First-principles data

a-In–Ga–Zn–O with cation ratio In:Ga:Zn = 3:1:1, O atom (bonded to 2 In and 2 Zn; 3.12 Å from the defect) at an O vacancy (charge 0; the missing O was bonded to 2 In, 1 Ga and 1 Zn; nearest metals In at 1.4 Å, Ga at 1.7 Å, Zn at 2.5 Å, In at 2.5 Å and In at 3.7 Å)
functional: LAK on r²SCAN geometries
remark: such values missed their lab check; a learned potential made the glass
quadrupole coupling C_Q of ¹⁷O: 2.27 MHz

RuAl (Pm-3m), freestanding 1.56-nm-diameter nanowire oriented along the [111] direction, 74-atom Al37Ru37 repeat unit
functional: DFT-r2SCAN
remark: magnetic here, unlike the bulk, perhaps spuriously
mean change in bond length on relaxing from the ideal cut: -0.7 %
largest distance between nuclei across the wire: 14.3 Å

Ir (Fm-3m), unsupported 0.68-nm-thick nanosheet with (110) faces, made, thickness of 5 atomic planes
functional: DFT-r2SCAN
remark: not checked against measurements; magnetic here, unlike the bulk, perhaps spuriously
excess energy over the bulk crystal (0 K): 0.802 eV/atom
excess energy per nominal surface area (0 K): 3.06 J/m²

adlayer of N(CH3)2 on the Al-terminated (110) surface of Al3Ta, supercell area of 1.4 nm²
functional: RPBE//rev-vdW-DF2
remark: not checked against measurements
mean formation energy per adsorbate (0.7 per nm², against CH4(g), NH3(g) and H2(g)): 1.62 eV
mean formation energy per adsorbate (1.4 per nm², against CH4(g), NH3(g) and H2(g)): 1.66 eV
mean formation energy per adsorbate (2.2 per nm², against CH4(g), NH3(g) and H2(g)): 1.73 eV
mean formation energy per adsorbate (2.9 per nm², against CH4(g), NH3(g) and H2(g)): 1.84 eV
mean formation energy per adsorbate (3.6 per nm², against CH4(g), NH3(g) and H2(g)): 1.96 eV
mean formation energy per adsorbate (4.3 per nm², against CH4(g), NH3(g) and H2(g)): 2.09 eV

gas-phase dissociation Zn(OSiH3)⁺ → Zn + SiH3O⁺ (rearranged)
functional: ωB97M-V//ωB97X-D3(BJ)
remark: not checked against measurements; the ion is at best metastable
dissociation energy at 0 K: -0.60 eV

H-terminated Ru(0001) with one H atom in every fcc hollow, reaction SiMe3(NMe2) → SiMe3* + NMe2* (SiMe3(NMe2) = (dimethylamino)trimethylsilane), surface cell area 1.01 nm²
functional: r²SCAN+rVV10
Si-N distance at the transition state (a bond that the reaction breaks): 2.51 Å
lower bound on the transition state's imaginary frequency: 134 cm-1

Si(110) slab with one H adsorbed on each Si atom of the top layer, reaction Si-H* + AsH3 → Si-AsH2* + H2, 1.25 nm² surface unit cell, gas-phase pressure of 10 Pa
functional: transition-state theory on ωB97M-V//r²SCAN+rVV10
remark: r2SCAN+rVV10 missed its lab check on sticking probabilities
Arrhenius activation energy of the reaction from the adsorbed state (250 °C): 2.39 eV
log10 of the rate constant of the reaction from the adsorbed state in s⁻¹ (250 °C): -11.4
log10 of the reverse rate constant in s⁻¹ (250 °C): -15.2
log10 of the reaction probability per collision (250 °C): -24.5

Al substituting for Co at the coincidence interface of Si-terminated CoSi2(111) with N-terminated WC-type TaN(0001), one solute atom per 0.86 nm², matched at 7:12 surface cells, rotated by 10.9°, TaN strained by -2.2% and -2.2%
functional: DFT-r2SCAN
remark: this method missed its lab check; an idealized interface, with no sites tried inside the TaN; a lower structure may exist; the clean interface may be only metastable; the conductor would break within itself first; the fracture surfaces are metastable
Rice-Wang change in the work of separation per solute atom (negative if embrittling) (solute on the TaN fracture surface): -0.98 eV
change in the work of separation per area (solute on the TaN fracture surface): -0.18 J/m²

amorphous In-Ga-Zn oxide (In:Ga:Zn = 3:1:2), In atom (neighbours O at 2.10, 2.10, 2.10, 2.13 and 2.24 Å; nearest metal Zn at 3.10 Å; 4.71 Å from the defect) at an O vacancy (charge +1; the missing O was bonded to 2 In and 1 Ga; nearest metals Ga at 1.7 Å, In at 2.1 Å, In at 2.4 Å, Ga at 3.4 Å and Zn at 3.5 Å)
functional: HSE06 on r²SCAN geometries
remark: not checked against measurements; a learned potential made the glass; this method's Ga and In couplings were 30 to 70% too small in two measured radicals; the isotropic part lacks core polarization; this form is never the stable one in HSE06
isotropic ¹¹⁵In hyperfine coupling: 110 MHz
principal ¹¹⁵In hyperfine value (smallest in size): 105 MHz
principal ¹¹⁵In hyperfine value (middle in size): 105 MHz
principal ¹¹⁵In hyperfine value (largest in size): 120 MHz

bare α-Al2O3(0001), ordered monolayer of the phosphonic acid C18H39O3P (R-PO(OH)2 → RPO3H* + H*, R = octadecyl, H* on a surface anion), 2.56 molecules per nm², 1 per cell
functional: optB88-vdW on rev-vdW-DF2 geometries
remark: this kind of calculation missed its lab check; such changes were mostly too negative; protons moved, so the layer isn't quite the equation's product; includes a rearrangement of the surface
change in work function on coating (the step in the vacuum level, with no band bending): -0.32 eV

SiO/RhSi(011) (MnP-type, Si-terminated, axes b < a < c)
functional: RPBE//rev-vdW-DF2
remark: the same calculation in rev-vdW-DF2 missed its lab check on binding energies
harmonic free energy of adsorption at 10 Pa (200 °C): -1.16 eV
harmonic free energy of adsorption at 10 Pa (300 °C): -0.91 eV
harmonic free energy of adsorption at 10 Pa (400 °C): -0.66 eV

a-InGaO (In:Ga = 3:1), In atom (bonded to 5 O; 3.95 Å from the defect) at an O vacancy (charge 0; the missing O was bonded to 3 In; nearest metals In at 1.7 Å, In at 2.0 Å, In at 2.1 Å, In at 3.7 Å and In at 3.7 Å)
functional: DFT-r2SCAN
remark: such values missed their lab check, which had only other elements; a learned potential made the glass; the structure isn't a minimum in HSE06; it may ionize in a larger cell
quadrupole coupling C_Q of ¹¹⁵In: 180 MHz
field-gradient asymmetry η: 0.82

a-InGaZnO4, Zn atom (bonded to 5 O; to 6 O without the defect; 3.80 Å from the defect) at interstitial H (charge +1; as a hydroxyl; nearest metals Zn at 2.5 Å, In at 2.6 Å, Ga at 3.0 Å, In at 3.0 Å and In at 3.2 Å)
functional: LAK on r²SCAN geometries
remark: such values missed their lab check; a learned potential made the glass; includes a lasting rearrangement of the glass
quadrupole coupling C_Q of ⁶⁷Zn: 21.0 MHz

a-In–Ga–Zn–O with cation ratio In:Ga:Zn = 1:3:6, O atom (neighbours Ga at 1.85 Å (which has 4 O), Zn at 1.89 Å (4 O), Zn at 1.94 Å (4 O)), defect-free, melt-quenched sample 3
functional: LAK ΔSCF on r²SCAN geometries
remark: not checked against measurements; a learned potential made the glass
core-level O 1s binding-energy shift (relative to its element's mean in the defect-free film): -0.18 eV

bilayer of WSSe (S-W-Se from the bottom) in AbA CaC stacking, stacking written from the bottom layer up, anion sites capitalized
functional: rev-vdW-DF2 with spin-orbit coupling
remark: not checked against measurements
calculated band gap: 0.7 eV

aqueous oxidation of the Si-Si bond of Si(SiH3)2(OH)-SiH3 (a cluster model of silicon) by H2O2 with H3O⁺, one-step oxidation mechanism, with 3 additional explicit waters, etchant as a preformed complex at 1 M
functional: ωB97M-V/C-PCM//B3LYP-D4
remark: this method missed its lab check; the change with temperature is unreliable
log10 of the Eyring rate per bond in s⁻¹ (80 °C, 1 mol/L of preassociated etchant): -5.2